Simulation summary

Cl substituting for Al at the Σ5 (310)[001] symmetric tilt grain boundary in L12 Al3Sc, solute coverage of 0.95 nm⁻² by DFT (r2SCAN) (remark: not checked against measurements) → most-stable-site segregation energy, bulk Al3Sc same-site reference, negative when bound -2.08 eV